formula & system & functional & remark & result \\
\hline
amorphous In-Ga-Zn oxide (In:Ga:Zn = 2:1:2) & O atom (bonded to 1 In, 1 Ga and 2 Zn at 1.90 to 2.46 Å), defect-free, quenched sample 7 & LAK on r²SCAN geometries & such values missed their lab check; a learned potential made the glass & oxygen-17 quadrupolar coupling C_Q 4.36 MHz \\
amorphous indium gallium zinc oxide with an atomic ratio of In:Ga:Zn = 1:3:6 & O atom (bonded to 2 Ga and 2 Zn; 3.23 Å from the defect) at an O vacancy holding one H (charge +1; as H on metal; the missing O was bonded to 4 Zn; nearest metals Zn at 1.8 Å, Zn at 2.1 Å, Zn at 2.7 Å, Zn at 2.8 Å and Ga at 3.5 Å) & LAK on r²SCAN geometries & such values missed their lab check; a learned potential made the glass & oxygen-17 quadrupolar coupling C_Q 3.18 MHz \\
RuO₂(110)-supported Bi_3 cluster (bare support) & unreacted with the surface & DFT (PBEsol) & the same calculation in r2SCAN+rVV10 missed its lab check; the slab's magnetism may be an artefact & flat-lying to heaped or upright conversion energy 1.22 eV \\
fluorinated α-Al₂O₃(0001) with 15.3×10¹⁴ F/cm² & ligand transfer F* + AlH(CH3)2 → H* + AlF(CH3)2, which hands H to a top Al atom (originally bonded to 3 O and 3 F), 1.37 nm² cell & HSE06-D3(BJ)//r²SCAN+rVV10 & not checked against measurements & adsorption energy before reaction (negative if bound) -0.46 eV; energy change of reaction, separated reactants to products after desorption 0.14 eV; reaction energy before product desorption, relative to the separated reactants -0.31 eV; desorption energy of the gaseous reaction product 0.46 eV \\